First-principles data

excess hydrogen atom in a-W36Si14N50, in one cell, at the highest saddle of the easiest endless path, with nearby atoms N 1.26, W 1.84, N 2.20 Å away
functional: r2SCAN
remark: a learned potential made the glass
lowest of three H normal-mode frequencies (imaginary), host fixed: 1136 cm⁻¹
ν_2 of H (fixed host, ν_1 ≤ ν_2 ≤ ν_3): 903 cm⁻¹
H vibrational frequency (frozen host, highest of three modes): 1750 cm⁻¹